Calculated properties

clean (110) facet of W, dicarbonyl(methylcyclopentadienyl)(nitrosyl)molybdenum adsorbed on a full inhibitor layer of aniline (bound by aniline → C6H6N* + ½ H2; 2.0 per nm²), less one molecule per cell,, 1.48 nm² cell
functional: r²SCAN+rVV10
remark: the adsorbed molecule has taken so much charge that it has all but reacted
shortest distance from the molecule's O to the surface's W: 2.08 Å
shortest distance from the molecule's N to the surface's W: 2.09 Å
shortest distance from the molecule's C to the surface's W: 2.13 Å
height of the precursor's Mo above the undisturbed layer's top heavy atom: 0.0 Å
net Bader charge of the adsorbed molecule: -3.41 e